{"compound": "tetragonal W₅Mo", "space_group": "P4/mmm", "method": "DFT (PBEsol)", "electronic density of states near the Fermi level (within about 0.2 eV) [states/eV per atom]": 0.496, "Drude ħω_p (rms average over x, y and z) [eV]": 7.596, "ħω_p,ab [eV]": 7.610, "Drude plasma energy ħω_p along the c axis [eV]": 7.566, "orientation-averaged ρλ product [10⁻¹⁶ Ω m²]": 7.948, "ab-plane ρ × λ [10⁻¹⁶ Ω m²]": 7.997}
{"compound": "tetragonal Ba₂Hg", "space_group": "I4/mmm", "method": "DFT (PBEsol)", "electronic density of states near the Fermi level (within about 0.2 eV) [states/eV per atom]": 0.974, "⟨vF⟩ [10⁵ m/s]": 4.295}
{"compound": "rhombohedral SrAlInSnO₆", "space_group": "R3", "method": "DFT (PBEsol)", "computed direct band gap [eV]": 2.963}
{"compound": "trigonal Pd₂Tl₃", "space_group": "P-3m1", "system": "(10-10) in-plane biaxial strain of -2.4%", "method": "DFT (r2SCAN)", "lowest ω_opt(Γ) (< 0 if imaginary) [1/cm]": 49.07}
{"compound": "orthorhombic BaSr₂MgTe₄", "space_group": "Cmmm", "method": "DFT (PBEsol)", "CBM effective mass [m₀]": 0.36}
{"compound": "NaCdGaTe3", "space_group": "Cm", "method": "DFT (r2SCAN)", "computed electronic band gap [eV]": 0.8}
{"compound": "SnSi3", "space_group": "P-4m2", "system": "+3% uniaxial strain along [100], other dimensions held", "method": "DFT (r2SCAN)", "strain-induced change in total energy [meV/atom]": 9.808, "applied uniaxial stress (σ > 0 for tension) [GPa]": 4.354}
{"compound": "monoclinic ordered WTe₁.₂₅Se₀.₇₅", "space_group": "Cm", "method": "DFT (LDA)", "remark": "doubtful: it includes the strain energy of another functional's geometry", "enthalpy of mixing ΔH_mix from the P63/mmc end members WSe₂ and WTe₂ [meV/atom]": 15.53}
{"compound": "orthorhombic CsAuCuTe₂", "space_group": "Cmme", "method": "DFT (PBEsol)", "electronic density of states near the Fermi level (within about 0.2 eV) [states/eV per atom]": 0.404}
{"compound": "rhombohedral Zr₂AlN", "space_group": "R-3m", "method": "hybrid DFT (HSE06)", "electronic density of states near the Fermi level (within about 0.2 eV) [states/eV per atom]": 0.281, "⟨vF⟩ [10⁵ m/s]": 5.497}
{"compound": "tetragonal Y₃PtZn₂", "space_group": "P4/mmm", "method": "MACE-MPA-0 (machine-learned potential)", "lowest ω_opt(Γ) (< 0 if imaginary) [1/cm]": 59.97}
{"compound": "rhombohedral YRbO₂", "space_group": "R-3m", "method": "MACE-MPA-0 (machine-learned potential)", "average volume per atom [Å3/atom]": 20}
{"compound": "K4Na2Li2TeSe3", "space_group": "Fmm2", "method": "PET-OMat-S (machine-learned potential)", "ΔEf [eV/atom]": -1.1}
{"compound": "orthorhombic GeClI", "space_group": "Pnma", "method": "r2SCAN+rVV10", "lattice parameter along the a axis [angstrom]": 8.574, "lattice constant b [angstrom]": 4.091, "c [angstrom]": 10.34, "density [g/cm^3]": 4.302, "average nearest-neighbor distance [angstrom]": 2.502}
{"compound": "CsCl-type KH", "system": "(001) in-plane biaxial strain of -1.2%", "method": "PBE0", "remark": "without LO-TO splitting", "maximum zone-center phonon frequency (no LO-TO splitting) [1/cm]": 423}
{"compound": "tetragonal Ca₂MgCrO₆", "space_group": "I4/m", "method": "PET-MAD-S 1.6 (machine-learned potential)", "lowest ω_opt(Γ) (< 0 if imaginary) [1/cm]": -56.77}
{"compound": "rhombohedral WAg₅", "space_group": "R32", "method": "DFT (r2SCAN)", "remark": "without LO-TO splitting", "maximum zone-center phonon frequency (no LO-TO splitting) [1/cm]": 172}
{"compound": "CsAuSe3", "space_group": "C2/c", "method": "DFT (PBEsol)", "remark": "doubtful", "average ε∞": 8.637, "static refractive index n(0) averaged over directions": 2.939}
{"compound": "trigonal Ce₂N₂Te", "space_group": "P-3m1", "method": "PET-OMat-S (machine-learned potential)", "average volume per atom [Å3/atom]": 20}
{"compound": "MgCdTe2", "space_group": "P-4m2", "method": "DFT (LDA)", "average volume per atom [Å3/atom]": 32}
{"compound": "ilmenite-type ZnGeO3", "space_group": "R-3", "method": "optB88-vdW", "average volume per atom [Å3/atom]": 10}
{"compound": "tetragonal Y₂RhSi₂", "space_group": "P4/mbm", "method": "hybrid DFT (HSE06)", "computed electronic band gap [eV]": 0.0}
{"compound": "Co2HfSi2", "space_group": "I4/mmm", "method": "DFT (r2SCAN)", "ρ(300 K) [μΩ-cm]": 12}
{"compound": "CaCuSi3", "space_group": "I4mm", "method": "hybrid DFT (HSE06)", "computed electronic band gap [eV]": 0.0}